[r²SCAN+rVV10] Ba3Bi2Se6 (C2/m): bulk modulus B0 = 42 GPa